Crystal  Space group  Case  Theory  Remark  Result
ScInGaN3  P3m1  -  GGA-PBEsol  -  ΘD (elastic) 585.0 K
rhombohedral Ba2SrSc4O9  R-3m  -  TM  doubtful  me* 1.79 m_0
monoclinic TiV  P2_1/m  -  HSE06 hybrid DFT  -  density of states within about 0.2 eV of the Fermi energy 1.095 states/eV per atom; average Fermi velocity 2.722 10⁵ m/s
trigonal Mg3Be3Se4Te2  P3m1  same cell size and shape as Cd3Be3Se4Te2  GGA-PBEsol  -  softest optical mode frequency at q = 0 (negative if unstable) 27.56 1/cm